Crystal	Symmetry	System	Functional	Theoretical energy gap [eV]
GdY₂H₅	I4̄m2	-	HSE06 hybrid DFT	0.00
CaRu₂B₂	I4/mmm	NM calculation	r2SCAN meta-GGA	0.00